Computed values

Within r2SCAN meta-GGA, an O atom (bonded to 3 In; 3.02 Å from the defect) at an O vacancy holding two H (charge 0; as two H on metals; the missing O was bonded to 1 In, 1 Ga and 1 Zn; nearest metals Ga at 1.9 Å, Zn at 2.3 Å, In at 2.5 Å, Ga at 2.8 Å and Ga at 3.1 Å) in InGaZnO4 with an amorphous structure (remark: such values missed their lab check; a learned potential made the glass; includes a lasting rearrangement of the glass) is found to have a ¹⁷O quadrupolar coupling constant C_Q of 4.80 MHz and an EFG asymmetry parameter η of 0.53.